r2SCAN predicts that intermetallic Ni4Cu2GaAl (#25) has a formation energy of -0.3 eV per atom.
r2SCAN gives dinickel trioxide (#167) a density of 6.17 g/cm³, a cohesive energy of 4.63 eV/atom and a states at Fermi level of 0.32 per eV per atom. Experiment gives Ni2O3 (phase not stated) a density of 4.84 g/cm³.
PBE gives VRh (P4/mmm) a magnetic moment of 0.0 μB per atom.
PBE gives Cr6CSb2N (#225) a bulk modulus of 151 GPa.
r2SCAN+U+rVV10 predicts that Sr4FeO5 (strontium iron oxide) (#47) has a magnetic moment of 0.0 μB per atom.
PBE predicts that SVPO (#12) has a magnetic moment of 0.0 μB per atom.
PBE gives Ca3PtO (calcium platinum oxide) (#221) a density of 5.29 g/cm³, an energy above competing phases of 128 meV/atom, a cohesive energy of 4.39 eV/atom and a states at Fermi level of 0.40 per eV per atom.
r2SCAN predicts that KYb3N (potassium ytterbium nitride) (#194) has a formation energy of -0.4 eV per atom.
evGW0 gives Cs2Li2SnO4 (cesium lithium tin oxide) (#2) a calculated band gap of 5.6 eV.
r2SCAN gives K4CuO2Br2 (#72) a formation energy of -1.5 eV per atom.
r2SCAN gives RbLi4NbO5 (rubidium lithium niobium oxide) (#2) an oxidation limit against Li of 2.95 V, a reduction limit against Li of 0.60 V, a capacity for Li of the first step of oxidation of 86 mAh/g, a capacity for Li of the first step of reduction of 62 mAh/g and a width of the voltage window against Li of 2.36 V.
r2SCAN predicts that NaEuW2O6 (sodium europium tungsten oxide) (#44) has a formation energy of -2.4 eV per atom.
r2SCAN+rVV10 predicts that W10Si20N40Se3 (#5) has a formation energy of -1.1 eV per atom.
r2SCANh gives CaHgHf2O6 (calcium mercury hafnium oxide) (#31) a magnetic moment of 0.0 μB per atom.
r2SCAN+rVV10 predicts that Cs3BiSb6 (cesium bismuth antimonide) (#161) has a volume of 46 Å³ per atom.
r2SCAN gives Be3Al2Si5C8 (#156) a volume of 10 Å³ per atom.
r2SCAN+rVV10 predicts that intermetallic MnNiBi (#129) has a volume of 18 Å³ per atom.
AFQMC on cohesion (with the RPA's size correction) predicts that lead dibromide (#225) has a cohesive energy by AFQMC of 3.00 eV per atom and a share of the cohesive energy that comes from correlation of 43 %. Experiment gives PbBr2 (Pnma) a cohesive energy of 2.4 eV per atom.
r2SCAN+rVV10 gives CuZn2GaTe4 (copper zinc gallium telluride) (#121) a volume of 28 Å³ per atom.
r2SCAN predicts that EuMgSi (europium magnesium silicide) (#189) has a volume of 24 Å³ per atom.
HSE06 predicts that RaSc2Se4 (radium scandium selenide) (#62) has a calculated band gap of 1.8 eV.
r2SCAN+U gives Fe3TiO6 (P1) a density of 5.00 g/cm³.
r2SCAN predicts that Fe3Ge4As3 (#166) has a magnetic moment of 0.0 μB per atom.
HSE06 predicts that uranium nitride bromide (#129) has a calculated least direct gap of 1.70 eV.